Simulation summary

The (100) surface of BeAg2SnS4 in I-4 (11.3 Å film) was studied in HSE06, where its average nearest-neighbour interatomic distance equals 2.217 angstrom, its slab thickness d between the centres of the outermost atoms equals 11.89 angstrom and its closest atom–atom distance equals 1.982 angstrom.
Within r2SCAN, a Mo2Ru3W(11-20) slab in P-6m2 (8.2 Å film) is found to have an average nearest-neighbour interatomic distance of 2.576 angstrom, a slab thickness d between the centres of the outermost atoms of 6.639 angstrom and a closest atom–atom distance of 2.521 angstrom.
The (001) surface of Pt2Cu in Cmcm (7.7 Å film) was studied in r2SCAN, where its average nearest-neighbour interatomic distance equals 2.650 angstrom, its slab thickness d between the centres of the outermost atoms equals 5.707 angstrom and its closest atom–atom distance equals 2.622 angstrom.
Within r2SCAN, an Al3Cu2NiZr3(10-10) slab in P-62m (5.6 Å film) is found to have an average nearest-neighbour interatomic distance of 2.488 angstrom, a slab thickness d between the centres of the outermost atoms of 4.285 angstrom and a closest atom–atom distance of 2.454 angstrom.
A (001) slab of Ag8GaZn2 (about 12 Å thick (on the ordered crystal's own axes), with Mg for the outermost Ag) was studied in PBEsol, where its average nearest-neighbour interatomic distance equals 2.690 angstrom, its z_max − z_min of the atomic positions equals 11.51 angstrom and its substituent–host nearest-neighbor distance in the film equals 2.738 angstrom.
The (111) surface of Fe3As in Pm-3m (6.2 Å film) was studied in PBEsol, where its average nearest-neighbour interatomic distance equals 2.504 angstrom, its slab thickness d between the centres of the outermost atoms equals 4.555 angstrom and its closest atom–atom distance equals 2.489 angstrom.
an Ag2AlTe3(010) slab in Cc (6.6 Å film) was studied in r2SCAN, where its average nearest-neighbour interatomic distance equals 2.628 angstrom, its slab thickness d between the centres of the outermost atoms equals 5.080 angstrom and its closest atom–atom distance equals 2.569 angstrom.
A (001) film of RhPt2 (about 12 Å thick, with Pd for the outermost Pt) was studied in PBEsol, where its average nearest-neighbour interatomic distance equals 2.686 angstrom, its z_max − z_min of the atomic positions equals 9.724 angstrom and its substituent–host nearest-neighbor distance in the film equals 2.739 angstrom.
Within HSE06, a Cd3S2Te3Zn2(11-20) slab in R3m (8.5 Å film) is found to have an average nearest-neighbour interatomic distance of 2.538 angstrom, a slab thickness d between the centres of the outermost atoms of 7.638 angstrom and a closest atom–atom distance of 2.274 angstrom.
Within r2SCAN, a Ge2Sb2SeTe4(010) slab in Cm (11.8 Å film) is found to have an average nearest-neighbour interatomic distance of 2.701 angstrom, a slab thickness d between the centres of the outermost atoms of 9.570 angstrom and a closest atom–atom distance of 2.543 angstrom.
The (010) surface of In2Al3PAs4 in Cm (4.1 Å film) was studied in HSE06, where its average nearest-neighbour interatomic distance equals 2.405 angstrom, its slab thickness d between the centres of the outermost atoms equals 3.059 angstrom and its closest atom–atom distance equals 2.287 angstrom.
Within r2SCAN, an Al4NiPtRu2(110) slab in P4/mmm (6.4 Å film) is found to have an average nearest-neighbour interatomic distance of 2.524 angstrom, a slab thickness d between the centres of the outermost atoms of 4.363 angstrom and a closest atom–atom distance of 2.416 angstrom.